Simulation summary

an O vacancy near the interface of amorphous Al2O3 on amorphous SiO2, 0.5 Å into the amorphous Al2O3 from interface 2 by TASK (remark: one site in one model; shallow levels aren't counted; includes a wider rearrangement of the stack; a lower structure may be missing) => preferred charge state for a Fermi level at the valence band top of amorphous Al2O3 2 e